Crystal	Space group	System	Method	Result
CaGaLuO4	Pnma	-	HSE06 hybrid DFT	theoretical band gap 5.17 eV
orthorhombic Fe3B	Pnma	(201) surface	r2SCAN meta-GGA	work function 4.56 eV
ZnGa(PO4)F2	Pna21	-	HSE06 hybrid DFT	net magnetic moment 0.00 μB/atom
CaCu3O4 (1 1 1)	Pm-3n	-	r²SCAN+U+rVV10	surface energy 1.55 J/m2
CuNi3Zn4 (0 0 1)	Pmm2	no spin	r2SCAN meta-GGA	surface energy 1.40 J/m2
AgGeO6Te	C2	-	r2SCAN meta-GGA	formation energy -1.08 eV/atom
Ti19AsS36	P-3m1	-	r2SCAN meta-GGA	formation energy -1.47 eV/atom
Ba7CuFe8As16O44	Pm	-	r²SCAN+U	density 4.59 g/cm³; energy above competing phases 28 meV/atom